First-principles data

Compound; Space group; Case; Method; Remark; Result; observed
Ta2WO8; Cm, monoclinic; -; MS-PBEl; -; volume 14 Å³ per atom; -
ordered Hf0.5Zr0.5RhAs; R3m, rhombohedral; -; PET-MAD-S 1.6+D3(BJ) (machine-learned potential); -; volume 18 Å³ per atom; -
ZrMoS4; Cm; -; r2SCAN+D3(BJ); -; energy of formation -1.2 eV per atom; -
MgZr3N; Pmmm, orthorhombic; uniaxial strain ∥ [100]: -2.4%; PET-OMAD-S (machine-learned potential); -; lowest optical phonon at the zone centre (negative if imaginary) 133.7 cm⁻¹; -
ordered Ga0.5Al0.5P0.5Sb0.5; Pmm2, orthorhombic; -; MS0; -; hole mass (harmonic mean over directions) 0.186 m_e; -
LaTeF; R-3m, rhombohedral; -; DFT (r2SCAN); -; energy of formation -3.0 eV per atom; -
Cs2ZnF5; P4/mmm; -; MACE-MPA-0 (machine-learned potential); -; lowest optical phonon at the zone centre (negative if imaginary) -57.98 cm⁻¹; -
ordered Ge2.5Si0.5N4; F-43m, cubic; +0.75% biaxial strain parallel to (111); DFT (r2SCAN); -; calculated band gap 2.4 eV; -
NaCl-type scandium monoselenide; -; +0.75% biaxial strain parallel to (110); r2SCAN-L; -; "density of states within about 0.2 eV of the Fermi level 0.654 states/eV per atom; mean Fermi velocity 6.122 10⁵ m/s; energy relative to the unstrained cell 0.986 meV/atom; mean in-plane stress, positive in tension 1.144 GPa"; -
TaAu3; P4/mmm, tetragonal; -; vdW-DF3-opt2; -; energy of formation -0.1 eV per atom; -
ordered Mg0.25Zn0.75Se; P3m1, trigonal; -; DFT (r2SCAN); -; mean electron mass 0.14 electron masses; -
trigonal lithium niobate; -; -1% biaxial strain parallel to (11-20); DD-r2SCANH; -; calculated smallest direct gap 5.837 eV; unstrained LiNbO3 (R3c): smallest direct gap = 4.0 eV (single crystal, 298 K, direct transition)
Cd2Mg5Te7; R3m; -; MACE-MPA-0 (machine-learned potential); -; bulk modulus 34 GPa; -
magnesium aluminate spinel; Fd-3m, cubic; -; DFT (PBEsol); -; "mean lattice thermal conductivity at 300 K 34.22 W/(m K); mean lattice thermal conductivity at 300 K with a single isotope of each element 34.63 W/(m K)"; thermal conductivity = 0.15 W/(cm K) (spinel, single crystal, 298 K)
YCuS2; P2/m, monoclinic; -; GW (G0W0 from r2SCAN); -; calculated band gap 1.9 eV; -
Hf2TiSb; P4/mmm, tetragonal; -; MS1; -; volume 20 Å³ per atom; -
YSc2Au3; P4/mmm; -; rev-vdW-DF2; -; volume 20 Å³ per atom; -
Cd2SiS4; I-42m, tetragonal; uniaxial strain ∥ [100]: +3%; DFT (r2SCAN); -; calculated band gap 2.5 eV; -
CoGa2; P4/mmm, tetragonal; -; DFT (PBEsol); -; "density of states within about 0.2 eV of the Fermi level 0.539 states/eV per atom; mean Fermi velocity 5.364 10⁵ m/s; shear modulus (Hill average) 71.65 GPa; Young's modulus (Hill average) 182.8 GPa; elastic constant C11 261.2 GPa; elastic constant C12 31.54 GPa"; -
ordered ZnTe0.75Se0.25; P-43m, cubic; -; r2SCAN+D3(BJ)-ATM; -; volume 27 Å³ per atom; -
FrInO2; I-42d; -; PET-MAD-S 1.6 (machine-learned potential); without LO-TO splitting; top optical phonon 666 cm⁻¹; -
CaPd2Ga3; P6/mmm, hexagonal; -; DFT (r2SCAN); -; "density of states within about 0.2 eV of the Fermi level 0.446 states/eV per atom; Drude plasma energy (mean over directions) 5.804 eV; Drude plasma energy (in the basal plane) 5.726 eV; Drude plasma energy (along c) 5.955 eV; resistivity times mean free path, ρλ (mean over directions) 11.16 10⁻¹⁶ Ω m²; resistivity times mean free path, ρλ (in the basal plane) 11.26 10⁻¹⁶ Ω m²"; -
ordered Sc0.2In0.8N; I-4m2, tetragonal; -; hybrid DFT (HSE06); -; mean electron mass 0.15 electron masses; -
Au6In; P4/mmm, tetragonal; -; HISS+SOC; -; density of states within about 0.2 eV of the Fermi level 0.247 states/eV per atom; -
Ti2Nb3N5; P-6m2, hexagonal; -; PET-OMat-S (machine-learned potential); -; "shear modulus (Hill average) 187.0 GPa; Young's modulus (Hill average) 461.1 GPa; elastic constant C11 537.9 GPa; elastic constant C12 157.0 GPa; elastic constant C13 127.8 GPa; elastic constant C33 702.1 GPa"; -
Cu2Sb-type manganese aluminum germanide; -; uniaxial strain ∥ [001]: -1%; DFT (r2SCAN); -; mean transverse strain 0.254 %; -
Si6Sn2CGe3; Fmm2, orthorhombic; -; MS-PBEl; doubtful: it includes the strain energy of another functional's geometry; energy of formation 0.3 eV per atom; -
Hf2TiMnAl3; P6mm, hexagonal; uniaxial strain ∥ [11-20]: +2%; MACE-MPA-0 (machine-learned potential); -; "energy relative to the unstrained cell 3.190 meV/atom; uniaxial stress, positive in tension 2.959 GPa"; -
SrCu3O4; Cmmm, orthorhombic; uniaxial [010] strain of -1.5%, laterally clamped; hybrid DFT (HSE06); doubtful; calculated band gap 2.7 eV; -
Ta2AlC MAX phase; P63/mmc, hexagonal; -; hybrid DFT (HSE06); -; energy of formation -0.7 eV per atom; -
Na3HgF6; R3, rhombohedral; -; BLYP; doubtful: the average over energy may be far from the value at the Fermi level itself, and can even change the other way; density of states within about 0.2 eV of the Fermi level 1.040 states/eV per atom; -
Tl2HSBr; P4mm, tetragonal; -; DFT (r2SCAN); -; energy of formation -0.6 eV per atom; -